Calculated properties

formula; case; functional; remark; result
melt-quenched amorphous InGaZnO4 (quench rate 3 K/ps); O atom (bonded to 2 In, 1 Ga and 1 Zn at 1.87 to 2.34 Å), defect-free, quenched sample 8; HSE06 on r2SCAN geometries; "such values missed their lab check; a learned potential made the glass"; quadrupole coupling C_Q of ¹⁷O 2.33 MHz
amorphous 4:1:1 indium-gallium-zinc oxide; "O atom (bonded to 2 In and 1 Ga; 2.25 Å from the defect) at interstitial H (charge +1; as a hydroxyl; nearest metals In at 2.5 Å, In at 2.6 Å, In at 2.8 Å, Ga at 3.1 Å and In at 3.1 Å)"; HSE06 on r2SCAN geometries; "such values missed their lab check; a learned potential made the glass"; quadrupole coupling C_Q of ¹⁷O 4.47 MHz
amorphous 3:1:1 indium-gallium-zinc oxide; "O atom (bonded to 2 In, 1 Ga and 1 Zn; 2.87 Å from the defect) at an O vacancy (charge 0; the missing O was bonded to 1 In and 2 Ga; nearest metals Ga at 1.6 Å, In at 1.7 Å, Ga at 2.4 Å, Zn at 2.6 Å and In at 3.4 Å)"; LAK on r2SCAN geometries; "such values missed their lab check; a learned potential made the glass"; quadrupole coupling C_Q of ¹⁷O 2.99 MHz
amorphous 2:1:1 indium-gallium-zinc oxide; "O atom (bonded to 4 In; 3.64 Å from the defect) at an O vacancy (charge 0; the missing O was bonded to 1 In and 2 Ga; nearest metals Ga at 1.6 Å, Ga at 1.6 Å, In at 2.1 Å, Zn at 3.2 Å and In at 3.2 Å)"; r²SCAN; "such values missed their lab check; a learned potential made the glass"; "quadrupole coupling C_Q of ¹⁷O -2.50 MHz; field-gradient asymmetry η 0.20"
amorphous-phase In2O3; O atom (bonded to 3 In at 2.09 to 2.17 Å), defect-free, quenched sample 3; r²SCAN; "such values missed their lab check; a learned potential made the glass"; "quadrupole coupling C_Q of ¹⁷O 4.96 MHz; field-gradient asymmetry η 0.68"
amorphous 1:4:1 indium-gallium-zinc oxide; "O atom (bonded to 2 In and 1 Ga; 3.18 Å from the defect) at interstitial H (charge -1; as H on metal; nearest metals Ga at 1.6 Å, Ga at 2.9 Å, Ga at 3.1 Å, In at 3.2 Å and In at 3.2 Å)"; r²SCAN; "such values missed their lab check; a learned potential made the glass; usually not the lowest form at this charge; includes a lasting rearrangement of the glass"; "quadrupole coupling C_Q of ¹⁷O 4.34 MHz; field-gradient asymmetry η 0.56"
amorphous 5:1:6 indium-gallium-zinc oxide; O atom (bonded to 1 In, 1 Ga and 1 Zn at 1.91 to 2.08 Å), defect-free, quenched sample 2; HSE06 on r2SCAN geometries; "such values missed their lab check; a learned potential made the glass"; quadrupole coupling C_Q of ¹⁷O -3.51 MHz
amorphous 1:3:2 indium-gallium-zinc oxide; "O atom (bonded to 3 In and 1 Zn; 3.12 Å from the defect) at an O vacancy (charge +2; the missing O was bonded to 1 In and 2 Ga; nearest metals Ga at 2.2 Å, In at 2.6 Å, Ga at 3.0 Å, Zn at 3.4 Å and In at 3.5 Å)"; LAK on r2SCAN geometries; "such values missed their lab check; a learned potential made the glass; includes a lasting rearrangement of the glass; the sign means little, as η is near 1"; quadrupole coupling C_Q of ¹⁷O 2.60 MHz
amorphous 4:2:3 indium-gallium-zinc oxide; O atom (bonded to 3 In at 2.03 to 2.11 Å), defect-free, quenched sample 3; LAK on r2SCAN geometries; "such values missed their lab check; a learned potential made the glass"; quadrupole coupling C_Q of ¹⁷O 4.19 MHz
amorphous In-Ga-O with In:Ga = 3:1; "O atom (bonded to 1 In and 2 Ga; to 2 In and 2 Ga without the defect; 2.57 Å from the defect) at an O vacancy holding one H (charge +1; as H on metal; the missing O was bonded to 1 In and 2 Ga; nearest metals Ga at 1.7 Å, In at 2.2 Å, Ga at 2.4 Å, Ga at 2.7 Å and Ga at 3.5 Å)"; r²SCAN; "such values missed their lab check; a learned potential made the glass"; "quadrupole coupling C_Q of ¹⁷O 5.31 MHz; field-gradient asymmetry η 0.74"